Computed values

We ran r2SCAN+rVV10 on RuMoBr6 (space group P42/m) and found that its crystallographic density D$_x$ is 5.05 g cm⁻³, its cohesive energy is 3.27 eV/atom and its DOS at E$_F$ is 0.274 per eV per atom.
We ran DFT-PBE on A15 V3Sb (space group Pm-3n) and found that its crystallographic density D$_x$ is 7.61 g cm⁻³, its cohesive energy is 4.92 eV/atom and its DOS at E$_F$ is 0.51 per eV per atom.
We ran DFT (r2SCAN) on As$_3$Cu$_2$KLa$_2$ (space group R$\bar{3}$m, #166) and found that its crystallographic density D$_x$ is 5.59 g cm⁻³, its cohesive energy is 4.21 eV/atom and its DOS at E$_F$ is 0.098 per eV per atom.
When As$_2$Cs$_2$Sn (space group Ibam, #72) is calculated with r2SCAN+rVV10, the crystallographic density D$_x$ is 4.52 g cm⁻³, the signed distance to the hull of all other phases (positive above) is -48 meV/atom and the cohesive energy is 2.83 eV/atom.
We ran r2SCAN+U+rVV10 on Mn(OH)3 (space group P212121) and found that its crystallographic density D$_x$ is 3.33 g cm⁻³ and its signed distance to the hull of all other phases (positive above) is -1 meV/atom.
When orthorhombic MnCoSi (space group Pnma) is calculated with DFT (r2SCAN), the crystallographic density D$_x$ is 6.55 g cm⁻³, the signed distance to the hull of all other phases (positive above) is -11 meV/atom, the cohesive energy is 4.67 eV/atom and the DOS at E$_F$ is 0.22 per eV per atom.
We ran r2SCAN+rVV10 on TlI2 (space group P-3m1) and found that its crystallographic density D$_x$ is 6.56 g cm⁻³, its signed distance to the hull of all other phases (positive above) is 116 meV/atom, its cohesive energy is 2.13 eV/atom and its DOS at E$_F$ is 0.83 per eV per atom.
When PbO$_2$ (plumbic oxide) (space group P321, #150) is calculated with DFT-PBE, the crystallographic density D$_x$ is 9.72 g cm⁻³, the signed distance to the hull of all other phases (positive above) is 142 meV/atom, the cohesive energy is 3.71 eV/atom and the DOS at E$_F$ is 0.12 per eV per atom. Experimentally, PbO2 (P42/mnm) has a cohesive energy of 232 kcal/mol. Experimentally, PbO2 (plattnerite (tetragonal), P42/mnm) has a density of 9.4 g/cm³.
We ran DFT (r2SCAN) on SrRh2Sb2 (space group P4/nmm) (no spin) and found that its crystallographic density D$_x$ is 8.06 g cm⁻³, its cohesive energy is 4.34 eV/atom and its DOS at E$_F$ is 0.67 per eV per atom.
We ran DFT (r2SCAN) on Cl$_3$Gd$_3$O$_6$W (space group P6$_3$/m, #176) and found that its crystallographic density D$_x$ is 7.45 g cm⁻³, its signed distance to the hull of all other phases (positive above) is -13 meV/atom and its cohesive energy is 6.24 eV/atom.
When GePtTh (space group P6$_3$/mmc, #194) is calculated with DFT (r2SCAN), the crystallographic density D$_x$ is 12.66 g cm⁻³, the signed distance to the hull of all other phases (positive above) is 12 meV/atom, the cohesive energy is 6.36 eV/atom and the DOS at E$_F$ is 0.40 per eV per atom.
When Li$_4$Mo$_3$O$_{11}$ (space group C2, #5) (without spin polarization) is calculated with DFT (r2SCAN), the crystallographic density D$_x$ is 3.00 g cm⁻³ and the cohesive energy is 5.25 eV/atom.
When BrOTh (space group R$\bar{3}$m, #166) is calculated with r2SCAN+rVV10, the crystallographic density D$_x$ is 7.67 g cm⁻³ and the cohesive energy is 6.55 eV/atom.
When ordered Cs$_{0.75}$Li$_{0.25}$Sn (space group Cmcm, #63) is calculated with DFT (r2SCAN), the crystallographic density D$_x$ is 3.99 g cm⁻³, the signed distance to the hull of all other phases (positive above) is 25 meV/atom and the cohesive energy is 2.48 eV/atom.
We ran DFT (r2SCAN) on BH$_3$Li$_6$N$_2$ (space group I4/mmm, #139) and found that its crystallographic density D$_x$ is 1.16 g cm⁻³ and its cohesive energy is 3.32 eV/atom.
We ran DFT (r2SCAN) on CaF$_5$U (space group P2$_1$2$_1$2$_1$, #19) and found that its crystallographic density D$_x$ is 6.16 g cm⁻³, its signed distance to the hull of all other phases (positive above) is 94 meV/atom and its cohesive energy is 5.72 eV/atom.